crystal	space group	case	theory	remark	result
Ti3C	Immm	-	HISS	-	electronic DOS in a window of about ±0.2 eV centered on the Fermi energy 0.592 states/eV per atom; mean Fermi speed 3.693 10⁵ m/s
Al₅NiRu₄	P4/mmm, No. 123	Fe(Ni) center, 1 in 4	DFT (r2SCAN)	doubtful	total spin magnetic moment of the cell 2.488 μB